beta-silicon carbide, substitutional copper on the carbon site (Cu(C)), neutral, 3 unpaired electrons, 1e20 defects/cm³
functional: r2SCAN + T-matrix and Boltzmann transport
remark: this method missed its lab check; leaves out scattering by the defect's spin or reorientation; may not be converged in the phonon mesh
phonon thermal conductivity at 300 K with the defect's mass mismatch but unchanged force constants: 256 W m-1 K-1
κ_lat at 300 K with the defect modeled as a pure force-constant perturbation: 270 W m-1 K-1